{"formula": "Cr₄S₃Se₃", "sg": "R3", "case": "uniaxially strained by +1.6% along [0001]", "xc": "DFT-HSE06", "magnetic moment [μB/atom]": 0.00}
{"formula": "MnZnTe₂", "sg": "Cm", "xc": "DFT-PBEsol", "magnetic moment [μB/atom]": 0.00}